Calculated properties

Formula & Symmetry & Method & Remark & Formation energy [eV/atom] & experiment \\
\hline
PdCo$_2$Si$_6$ & P$\bar{3}$m1, No. 164 & GGA-PBE & doubtful: it includes the strain energy of another functional's geometry & -0.36 & - \\
Ta$_3$Nb$_3$C$_2$B$_4$ & P$\bar{3}$m1, No. 164 & GGA-PBEsol & - & -0.64 & - \\
Ba5Ge3H & I4/mcm & PET-OMAD-S (machine-learned potential) & - & -0.53 & - \\
PTaO4 & Cmcm & GGA-PBE & - & -2.10 & - \\
Al$_3$InN$_4$ & Pm$\bar{3}$m, No. 221 & PBE+rVV10L & - & -0.68 & - \\
Ba$_2$ZrPbO$_6$ & P4/mmm, No. 123 & RPBE & doubtful: it includes the strain energy of another functional's geometry & -2.29 & - \\
K5Cl4I & P4/mmm & LDA & doubtful: it includes the strain energy of another functional's geometry & -1.89 & - \\
tetrairon mononitride (Fe$_4$N) & P$\bar{4}$3m, No. 215 & LDA & doubtful: it includes the strain energy of another functional's geometry & 0.17 & formation enthalpy = -11.1 kJ/mol (cubic, 298 K) \\
TiNiGeSi & Pm, No. 6 & GGA-PBE & - & -0.37 & - \\
Gd$_3$Au$_3$Sb$_4$ & I$\bar{4}$3d, No. 220 & PBE+U & - & -0.83 & - \\
Sn$_2$CS & P6$_3$/mmc, No. 194 & PET-OMAD-S (machine-learned potential) & - & 0.45 & - \\
BiSb$_2$Te$_3$ & P3m1, No. 156 & r2SCAN+rVV10 & doubtful: it includes the strain energy of another functional's geometry & -0.15 & - \\
GeBiSbTe4 & I-4m2, No. 119 & MACE-MPA-0 (machine-learned potential) & - & -0.08 & - \\
Y$_2$ReO$_5$ & P4/n, No. 85 & GGA-PBEsol & - & -2.90 & - \\
double perovskite Sc$_2$MnNiO$_6$ & - & PBE+U & - & -2.77 & - \\
Sb2SSeTe & R3m, No. 160 & PBE+D3(BJ) & - & -0.21 & - \\